Calculated properties

[HSE06] diamond cubic Si (No. 227), complex of a substitutional Au impurity and a substitutional Se impurity, net charge +2, electron spin 1/2, roughly Cs local symmetry: total net spin on gold atoms = 0.18 electrons, total net spin on selenium atoms = 0.01 electrons, total net spin on silicon atoms = 0.81 electrons